DFT results

At the LDA level, an α-In2Se3 homobilayer (both tetrahedrally coordinated sides at the interface) switching from AcBbA BcCaB to AcBbA CaAbC by interlayer sliding (ε_xx = ε_yy = +2%, atomic planes listed from the bottom, A/B/C for anions and a/b/c for cations) (remark: not checked against measurements) shows a 2D elastic tensor component C11 of one layer of 63.7 N/m and a 2D elastic tensor component C12 of one layer of 23.2 N/m.
According to LDA, R-stacked bilayer MoSe2 sliding from the AbA BcB to the AbA CaC configuration (ε_xx = ε_yy = +4%, atomic planes listed from the bottom, A/B/C for anions and a/b/c for cations) (remark: not checked against measurements) has a 2D elastic tensor component C11 of one layer of 92.1 N/m and a 2D elastic tensor component C12 of one layer of 21.0 N/m.